Calculations on Pt5Cu2Sn (P4/mmm) with r²SCAN, from the optical spectrum yield a plasma frequency ωp of the free electrons of 5.01 eV.